Calculated properties

At the r2SCAN+rVV10, with faces that a learned potential relaxed and DFT didn't level, cubic K2TeSe3 [No. 198] shows an E_f (5 nm NP, from slabs relaxed by MLIP, not DFT) of -0.712 eV atom⁻¹.
At the r2SCAN+rVV10 level, monoclinic MnZn2CdN16H32Cl8 [No. 10] shows an atomic volume of 9.5 Å³/atom.